TASK run on an O vacancy with added 2 H near the interface of amorphous HfO2 on amorphous SiO2 (model 2), 0.3 Å into the amorphous HfO2 from interface 1 (remark: one site in one model; the passivant doesn't stay bonded at the defect; includes a wider rearrangement of the stack; an unsure charge correction; its depth differs with its charge; the same calculation in HSE06 missed its lab check) finished: transition level above valence band of amorphous HfO2 (+4/+2) = 2.41 eV
r2SCAN+rVV10 run on α-cristobalite SiO2(101) with 4.9 single silanols per nm², band of the bend of OH bonded to Si (mixed with the Si-O stretch of OH bonded to Si; motion of the slab's own bonds; the higher in wavenumber of 2 such; 2 modes per cell) at the reacting site before the step O-SiMe3* + MoO2Cl2 → O-MoO2Cl* + SiMe3Cl (earlier: SiMe3(NMe2) binds at O-H and loses NMe2 as HNMe2), 1.6 nm² cell finished: share of the named motion in the band = 45 %
RPBE//rev-vdW-DF2 run on Si2H6* → SiH3SiH2* + H* on O-precovered, Si-terminated tetragonal MoSi2(112) (7.3 O/nm²), 1.24 nm² surface supercell (remark: the surface itself rearranges; the layer rearranges into a lower form than its reference; counts from the reactant's rearranged layer; may include a further rebuilding of the surface; a lower path may have been missed) finished: reverse activation barrier from the separately adsorbed products = 0.80 eV
CCSD(T)//ωB97X-D3(BJ) run on the gas-phase oxidative addition RhCl(PF3) + HF → RhHClF(PF3) (remark: the same calculation in ωB97M-V missed its lab check on transition metals' reaction enthalpies) finished: reaction enthalpy at 298 K = -49.9 kJ/mol
HSE06+D3(BJ) run on interstitial H near the interface of amorphous Al2O3 on monolayer WSe2, 0.4 Å into the monolayer WSe2 from interface 2, bonded to 1 O at charge +1, bonded to 1 Al at charge -1 (remark: one site in one model; includes a wider rearrangement of the stack; not converged with the cell's size; its depth differs with its charge; this method missed its lab check) finished: transition level above valence band of monolayer WSe2 (+1/-1) = 1.56 eV, transition level below conduction band of monolayer WSe2 (+1/-1) = 0.19 eV, transition level above valence band of amorphous Al2O3 (+1/-1) = 3.75 eV, transition level below conduction band of amorphous Al2O3 (+1/-1) = 1.68 eV
LAK on r2SCAN geometries run on amorphous InZnO_x (In/Zn = 1/1), Zn atom (neighbours O at 1.87, 1.95 and 2.12 Å; H at 1.71 Å; nearest metal In at 2.88 Å; 1.71 Å from the defect) at an O vacancy holding one H (charge +1; as H on metal; the missing O was bonded to 2 In and 2 Zn; nearest metals Zn at 1.9 Å, In at 2.1 Å, In at 2.2 Å, Zn at 2.3 Å and Zn at 3.0 Å) (remark: such values missed their lab check; a learned potential made the glass) finished: quadrupole coupling C_Q of ⁶⁷Zn = -26.5 MHz, field-gradient asymmetry η = 0.60
DFT (PBEsol) run on indium segregated at the Mo(110)∥Ru(0001) coincidence interface, areal solute density 1/1.05 nm⁻², commensurate 15:16 surface cells, θ = 24.7°, ε(Ru) = 3%, 0.9% (remark: the same calculation in r2SCAN missed its lab check; an idealized interface, with no sites tried inside the Ru) finished: Rice-Wang change in the work of separation per solute atom (negative if embrittling) (solute on the Ru fracture surface) = -1.36 eV
hybrid DFT (HSE06) run on missing O atom with 2 H atoms added, near the boundary of amorphous La2O3 on amorphous SiO2, d_int = 1.6 Å (in a-SiO2, from interface #1) (remark: one site in one model; shallow levels aren't counted; the passivant doesn't stay bonded at the defect; the defect moves or rebonds away from this site; its depth differs with its charge) finished: stable charge with the Fermi level at the VBM of amorphous La2O3 = 4 e, stable charge with the Fermi level at the CBM of amorphous La2O3 = 0.00 e
LAK on r2SCAN geometries run on a-InGaZnO (In:Ga:Zn = 5:1:3), In atom (with a share of the trapped electrons; neighbours O at 2.09, 2.17, 2.28 and 2.35 Å; nearest metal In at 2.76 Å; 1.84 Å from the defect) at an O vacancy with one H 2.4 Å away (charge -1; as H on metal; the missing O was bonded to 2 In, 1 Ga and 1 Zn; the metals nearest to the vacant site are In at 1.5 Å, In at 1.8 Å, Zn at 2.6 Å, Ga at 2.9 Å and Zn at 3.7 Å) (remark: such values missed their lab check, which had only other elements; a learned potential made the glass; it may ionize in a larger cell; metals trap two of the electrons, and in HSE06 such forms are almost never as stable as charge +1) finished: quadrupole coupling C_Q of ¹¹⁵In = -200 MHz, field-gradient asymmetry η = 0.52
DFT (r2SCAN) run on amorphous GaZnO_x (Ga/Zn = 1/1), O atom (bonded to 2 Ga and 1 Zn; to 1 Ga and 2 Zn without the defect; 3.66 Å from the defect) at an O vacancy (charge +2; the missing O was bonded to 4 Zn; nearest metals Zn at 2.3 Å, Zn at 2.5 Å, Zn at 2.7 Å, Zn at 2.7 Å and Ga at 3.3 Å) (remark: not checked against measurements; a learned potential made the glass; without the cell's charged background, about 0.2 eV higher per unit of positive charge; with the core hole its sign may differ) finished: initial-state O 1s binding-energy shift (relative to its element's mean in the defect-free film) = 0.10 eV, initial-state O 1s binding-energy shift (relative to the same atom without the defect) = 0.35 eV
harmonic transition-state theory on rev-vdW-DF2 run on N(CH3)3* → CH3N(CH2)CH3* + H* on the Al-terminated Ni2Al3(10-11) surface (remark: this method missed its lab check on barriers) finished: log10 of the forward rate constant in s⁻¹ (200 °C) = 1.5, log10 of the forward rate constant in s⁻¹ (300 °C) = 3.4, log10 of the forward rate constant in s⁻¹ (400 °C) = 4.8, log10 of the backward rate constant in s⁻¹ (300 °C, per site at unit coverages) = -2.5, log10 of the reaction probability per collision from the gas (300 °C) = -4.5
rev-vdW-DF2 run on H loss from Si3H8* to give SiH3SiHSiH3* and H* on the Si-terminated (110) facet of Mo3Si already carrying 8.9 Si adatoms per nm², 1.35 nm² surface supercell (remark: the barrier may be too low, as DFT didn't follow the whole path) finished: Si-H distance in the transition state (breaking bond) = 2.09 Å, magnitude of the transition state's imaginary frequency (rigid slab) = 500 cm-1, net Bader charge on the adsorbate in the transition state = -0.36 e, zero-point correction to the forward barrier = -0.09 eV